Calculated properties

Q: What does DFT-r2SCAN give for CMo2Si2Sr (P4/mmm)?
A: The 4d-projected local density of states at the Fermi level per eV per strontium atom is 0.14, the 4d-projected local density of states at the Fermi level per eV per molybdenum atom is 0.85, the 3p-projected local density of states at the Fermi level per eV per silicon atom is 0.19 and the 2p-projected local density of states at the Fermi level per eV per carbon atom is 0.11.